Calculated properties

| crystal | space group | method | volume [Å³ per atom] |
|---|---|---|---|
| NbOBrCl | C2 | r²SCAN | 23.1 |